Computed values

Calculations on a free-standing (110) film of 8 cation layers cut from polar orthorhombic (Pca21) Hf0.5Zr0.5O2 (polar axis c, Hf and Zr in alternate planes, at +1.5% biaxial strain, bare) with r2SCAN+rVV10 (remark: not checked against measurements) yield a normal stress along the film's 5.14 Å in-plane cell edge for bulk material under identical strain (compression negative) of 6.43 GPa, a bulk stress σ_yy at the same strain (y in-plane and perpendicular to the 5.14 Å cell edge, tension positive) of 6.24 GPa, a magnitude of σ_xy in the identically strained bulk (x along the 5.14 Å cell edge, y in-plane) of 0.02 GPa, a surface stress σ_s parallel to the 5.14 Å side of the cell (+ tensile, − compressive) of -2.52 N/m, a surface stress component perpendicular to the 5.14 Å axis (positive in tension) of 0.73 N/m and an absolute in-plane shear surface stress parallel to the 5.14 Å cell edge of 0.01 N/m.